At the hybrid DFT (HSE06) level, Ca3GeS4 (R3m, no. 160) shows a calculated band gap Eg of 1.54 eV.
According to DFT (PBEsol), SrIn4 (I4/m, no. 87) has a volume per atom of 27.4 Å3/atom.
According to DFT (r2SCAN), Cr8Al3B6 (Cmmm) has a volume per atom of 10.0 Å3/atom.
At the hybrid DFT (HSE06) level, CsBrCl4 (P-1, no. 2) shows a calculated minimum direct band gap of 3.74 eV.
According to hybrid DFT (HSE06), Li2BeF4 (I-42m, no. 121) has a calculated minimum direct band gap of 10.38 eV.
According to DFT (r2SCAN), ZrSiS (P4/nmm) has an avg. imaginary dielectric constant from band-to-band transitions (800–2500 nm) of 10.8, an average 700–1350 nm optical absorption per particle volume for a small spherical nanoparticle in water of 5.9 μm² per μm³ and an average 400–700 nm optical absorption per particle volume for a small spherical nanoparticle in water of 11.7 μm² per μm³.
According to DFT (r2SCAN), NaMnSb (P4/nmm, no. 129) has a CBM effective mass of 1.17 mₑ.
According to DFT (r2SCAN), CaPtH2 (P4/mmm) has a ρ_calc of 8.22 g/cm^3, an energy relative to competing phases of 51 meV atom⁻¹, a cohesive energy of 3.80 eV/atom and a density of states at the Fermi level of 0.22 per eV per atom.